First-principles data

Within scalar-relativistic CCSD(T), a free pair of neutral silicon and iodine atoms (lowest electronic state found, classical scattering by the repulsive part of the potential, by centre-of-mass energy) (remark: not checked against measurements) is found to have a MTCS at 100 eV of 4.40 Å², a MTCS at 300 eV of 2.53 Å² and a MTCS at 1000 eV of 1.28 Å².
an isolated pair of neutral Ti and Pb atoms (lowest electronic state found, classical scattering by the repulsive part of the potential, by centre-of-mass energy) was studied in scalar-relativistic CCSD(T) (remark: not checked against measurements; less sure, as one determinant describes the pair poorly), where its MTCS at 100 eV equals 4.98 Å², its MTCS at 300 eV equals 3.03 Å², its MTCS at 1000 eV equals 1.64 Å² and its MTCS at 3000 eV equals 0.870 Å².
Within scalar-relativistic MP2, a free pair of neutral sodium and antimony atoms (lowest electronic state found, classical scattering by the repulsive part of the potential, by centre-of-mass energy) (remark: not checked against measurements) is found to have a MTCS at 100 eV of 3.63 Å², a MTCS at 300 eV of 2.20 Å², a MTCS at 1000 eV of 1.08 Å² and a MTCS at 3000 eV of 0.508 Å².
Within scalar-relativistic CCSD(T), a free pair of neutral cesium and osmium atoms (lowest electronic state found, classical scattering by the repulsive part of the potential, by centre-of-mass energy) (remark: not checked against measurements) is found to have a MTCS at 100 eV of 5.79 Å².
a free pair of neutral zirconium and molybdenum atoms (lowest electronic state found, classical scattering by the repulsive part of the potential, by centre-of-mass energy) was studied in scalar-relativistic MP2 (remark: not checked against measurements; less sure, as one determinant describes the pair poorly; far from CCSD(T), as second order isn't enough), where its MTCS at 100 eV equals 4.43 Å², its MTCS at 300 eV equals 2.99 Å² and its MTCS at 1000 eV equals 1.71 Å².
Within scalar-relativistic Hartree-Fock, a free pair of neutral helium and iridium atoms (lowest electronic state found, classical scattering by the repulsive part of the potential, by centre-of-mass energy) (remark: not checked against measurements) is found to have a MTCS at 100 eV of 1.69 Å², a MTCS at 300 eV of 0.910 Å², a MTCS at 1000 eV of 0.398 Å² and a MTCS at 3000 eV of 0.160 Å².
Within scalar-relativistic ωB97M-V, an isolated pair of neutral Lu and Bi atoms (lowest electronic state found, classical scattering by the repulsive part of the potential, by centre-of-mass energy) (remark: not checked against measurements) is found to have a MTCS at 100 eV of 6.03 Å², a MTCS at 300 eV of 3.90 Å², a MTCS at 1000 eV of 2.27 Å² and a MTCS at 3000 eV of 1.32 Å².
a free pair of neutral krypton and antimony atoms (lowest electronic state found, classical scattering by the repulsive part of the potential, by centre-of-mass energy) was studied in scalar-relativistic LDA (remark: not checked against measurements), where its MTCS at 100 eV equals 5.30 Å², its MTCS at 300 eV equals 3.25 Å², its MTCS at 1000 eV equals 1.80 Å² and its MTCS at 3000 eV equals 0.940 Å².
Within scalar-relativistic MP2, a free pair of neutral nitrogen and hafnium atoms (lowest electronic state found, classical scattering by the repulsive part of the potential, by centre-of-mass energy) (remark: not checked against measurements; less sure, as one determinant describes the pair poorly) is found to have a MTCS at 100 eV of 2.60 Å², a MTCS at 300 eV of 1.63 Å², a MTCS at 1000 eV of 0.839 Å² and a MTCS at 3000 eV of 0.402 Å².
Within scalar-relativistic CCSD(T), a free pair of neutral neon and indium atoms (lowest electronic state found, classical scattering by the repulsive part of the potential, by centre-of-mass energy) (remark: not checked against measurements) is found to have a MTCS at 100 eV of 3.46 Å², a MTCS at 300 eV of 2.03 Å², a MTCS at 1000 eV of 0.994 Å² and a MTCS at 3000 eV of 0.466 Å².
a free pair of neutral gallium and lutetium atoms (lowest electronic state found, classical scattering by the repulsive part of the potential, by centre-of-mass energy) was studied in scalar-relativistic r2SCAN (remark: not checked against measurements), where its MTCS at 100 eV equals 4.45 Å², its MTCS at 300 eV equals 2.82 Å², its MTCS at 1000 eV equals 1.61 Å² and its MTCS at 3000 eV equals 0.906 Å².
Within scalar-relativistic Hartree-Fock, a free pair of neutral aluminum and krypton atoms (lowest electronic state found, classical scattering by the repulsive part of the potential, by centre-of-mass energy) (remark: not checked against measurements) is found to have a MTCS at 100 eV of 3.84 Å², a MTCS at 300 eV of 2.07 Å², a MTCS at 1000 eV of 1.00 Å² and a MTCS at 3000 eV of 0.458 Å².
a free pair of neutral chromium and indium atoms (lowest electronic state found, classical scattering by the repulsive part of the potential, by centre-of-mass energy) was studied in scalar-relativistic PBE0 (remark: not checked against measurements), where its MTCS at 100 eV equals 4.49 Å², its MTCS at 300 eV equals 2.68 Å², its MTCS at 1000 eV equals 1.42 Å² and its MTCS at 3000 eV equals 0.750 Å².
a free pair of neutral chromium and lanthanum atoms (lowest electronic state found, classical scattering by the repulsive part of the potential, by centre-of-mass energy) was studied in scalar-relativistic MP2 (remark: not checked against measurements; less sure, as one determinant describes the pair poorly; far from CCSD(T), as second order isn't enough), where its MTCS at 100 eV equals 4.15 Å², its MTCS at 300 eV equals 2.69 Å², its MTCS at 1000 eV equals 1.49 Å² and its MTCS at 3000 eV equals 0.784 Å².
a free pair of neutral fluorine and mercury atoms (lowest electronic state found, classical scattering by the repulsive part of the potential, by centre-of-mass energy) was studied in scalar-relativistic PBE0 (remark: not checked against measurements), where its MTCS at 100 eV equals 3.36 Å², its MTCS at 300 eV equals 2.05 Å², its MTCS at 1000 eV equals 1.06 Å² and its MTCS at 3000 eV equals 0.519 Å².
a free pair of neutral iron and germanium atoms (lowest electronic state found, classical scattering by the repulsive part of the potential, by centre-of-mass energy) was studied in scalar-relativistic MP2 (remark: not checked against measurements; less sure, as one determinant describes the pair poorly; far from CCSD(T), as second order isn't enough), where its MTCS at 100 eV equals 3.55 Å² and its MTCS at 300 eV equals 2.25 Å².